Simulation summary

Calculations on LuCu (Cmcm) with r2SCAN+rVV10, from the optical spectrum yield a ħω_p (Drude) of 4.33 eV.
With r2SCAN, from the optical spectrum, we obtain for Sn₃SbO₈ (Immm) a ħω_p (Drude) of 2.85 eV.
Calculations on TiRu3O8 (Immm) with r2SCAN, from the optical spectrum yield a ħω_p (Drude) of 1.99 eV.
Calculations on Ta₂WFe (Fm3̄m) with r2SCAN, from the optical spectrum yield a ħω_p (Drude) of 3.90 eV.
Calculations on Ti₃Si (P6₃/mmc) with r2SCAN, from the optical spectrum yield a ħω_p (Drude) of 2.85 eV.
With r2SCAN, from the optical spectrum, we obtain for Sc₃Se₃S (I4₁32) (wavelength: 1000, thickness: 10) a ħω_p (Drude) of 2.76 eV.
Calculations on SrSc₄O₆ (C2/m) with r2SCAN, from the optical spectrum yield a ħω_p (Drude) of 2.65 eV.
Calculations on FeAl₂TiN₄ (P3m1) (wavelength: 555, thickness: 200) with r2SCAN, from the optical spectrum yield a ħω_p (Drude) of 1.17 eV.
Calculations on Y₂ON (I4₁/amd) with r2SCAN, from the optical spectrum yield a ħω_p (Drude) of 5.83 eV.
With r2SCAN, from the optical spectrum, we obtain for La₄ON₂ (R3̄m) a ħω_p (Drude) of 3.29 eV.
With r2SCAN, from the optical spectrum, we obtain for KBa5Bi6O18 (P3) a ħω_p (Drude) of 1.58 eV.
Calculations on MoO₂ (I4₁/a) with r2SCAN, from the optical spectrum yield a ħω_p (Drude) of 2.43 eV.
With r2SCAN, from the optical spectrum, we obtain for Sn₄O₇F (Imm2) a ħω_p (Drude) of 3.35 eV.
Calculations on Y3N2F2 (R-3m) with r2SCAN+D4, from the optical spectrum yield a ħω_p (Drude) of 3.62 eV.
Calculations on Li₄Bi₃ (Immm) with r2SCAN, from the optical spectrum yield a ħω_p (Drude) of 6.58 eV.
With PBEsol, from the optical spectrum, we obtain for LiSc₃O₃N (Pm3̄m) (wavelength: 633, thickness: 10) a ħω_p (Drude) of 4.49 eV.